r²SCAN with a full core hole predicts that an O atom (neighbours Ga at 1.82 Å (which has 4 O), Zn at 1.99 Å (4 O), In at 2.06 Å (5 O)) in amorphous In-Ga-Zn oxide (In:Ga:Zn = 2:1:2) (defect-free, quenched sample 1, 1 eV broadening, energy scale calibrated to ZnO's measured peak) (remark: not checked against measurements; a learned potential made the glass) has a peak cross-section of the O K-edge absorption (1st of 2 peaks) of 1.07 Mb and a peak cross-section of the O K-edge absorption (2nd of 2 peaks) of 0.99 Mb.
rev-vdW-DF2//r²SCAN+rVV10 predicts that the reaction N-H* + Mo(NtBu)2(NMe2)2 → N-Mo(NtBu)(NHtBu)(NMe2)2* (Mo(NtBu)2(NMe2)2 = bis(tert-butylimido)bis(dimethylamido)molybdenum) on amorphous Si3N4, surface groups: 4.3 NH2/nm² + 4.3 NH/nm² (2.33 nm² cell) (remark: r2SCAN+rVV10 missed its lab check on barriers; a lower path may exist; its edge-sharing tetrahedra may be unusually reactive; one patch of a glass that a learned potential made; the slab has a lower form) has an activation barrier (from the adsorbed state) of 1.44 eV and a transition-state energy (relative to the separated reactants) of 0.51 eV.
ωB97M-V/SMD//B3LYP-D4 predicts that rupture of the silicon–oxygen bond of the low-k organosilicate model compound Si(CH3)2F-OSiH3 by the combined action of HF and H3O⁺ in an aqueous medium (3 further explicit waters, etchant at 1 mol/L, its parts already together, direct path with no adduct) (remark: this method missed its lab check; a lower path may exist) has a Gibbs energy barrier at 25 °C (largest rise from the reactants or any minimum reached first) of 87.5 kJ/mol and a log10 of the Eyring rate per bond in s⁻¹ (25 °C, 1 mol/L of preassociated etchant) of -2.5.
scalar-relativistic PBE0 gives a neutral H atom interacting with a neutral La atom in vacuum (lowest electronic state found, head-on collision, by centre-of-mass energy) (remark: not checked against measurements) a distance of closest approach (at 1000 eV) of 0.2164 Å and a distance of closest approach (at 3000 eV) of 0.116 Å.
RPBE gives the Rh adatom on Si-terminated B20 RhSi(111) (ideal cut, lowest-energy termination) (remark: not checked against measurements; this ideal face wouldn't be stable in equilibrium) an effective formation energy (against the bulk, stoichiometric crystal at 300 °C) of 0.00 eV.
r2SCAN meta-GGA gives the N-Bi pair (N(i)–Bi(Si)) in diamond cubic Si (charge +1, Cs symmetry, local vibrational mode: the 2nd highest of 3) a harmonic wavenumber of 771 cm-1, a harmonic wavenumber (64-site cell, one k-point) of 775 cm-1 and a harmonic wavenumber (¹⁵N in place of ¹⁴N at the defect's N) of 753 cm-1.
optB88-vdW//rev-vdW-DF2 gives the TiSi(210) surface reaction Si3H8* → SiH3SiHSiH3* + H* (Si-terminated slab, cell edges b < c < a) (remark: the same calculation in rev-vdW-DF2 missed its lab check; an adsorbate has partly split; it probably has a faster way to split) an activation barrier from the adsorbed reactant of 0.67 eV.
HSE06 hybrid DFT predicts that a substitutional In impurity at the Si site in 3C-CSi (remark: a further charge may be stable; not checked against measurements) has a highest stable charge of 0.00 e and a lowest stable charge of -1 e.
rev-vdW-DF2//r²SCAN+rVV10 gives tetrakis(dimethylamido)titanium adsorbed on a full inhibitor layer of acetic acid (bound by AcOH + OH* → C2H3O2* + H2O; 3.4 per nm²) on a-SiO2 slab with 4.1 surface OH per nm² (1.45 nm² cell) (remark: not checked against measurements; one patch of a glass that a learned potential made; the slab has a lower form) a molecular adsorption energy (negative if bound) of -0.62 eV.
ωB97M-V//ωB97X-D3(BJ) gives the gas-phase dissociation GeMe2(OMe) → GeMe2 + OCH3 (remark: not checked against measurements; a structure keeps a stray imaginary mode) a bond dissociation energy at 0 K of 2.56 eV.
CCSD(T)//PBE0-D3(BJ) gives the gas-phase reaction AlCl2(NHiPr) → AlHCl2 + HN=CMe2 (remark: not checked against measurements) a reaction enthalpy at 298 K of 171.5 kJ/mol.
DFT (PBEsol) gives wurtzite AlN co-doped with Ca (4.17% of cation sites) and Zr (4.17% of cation sites) (stress-free, one quasi-random Al44Ca2Zr2N48 cell, single domain) (remark: not checked against measurements) a piezoelectric constant e33 of 1.81 C/m², a piezoelectric constant e31 of -0.66 C/m², a piezoelectric constant e15 of -0.35 C/m² and a piezoelectric constant e31,f of a clamped film of -1.35 C/m².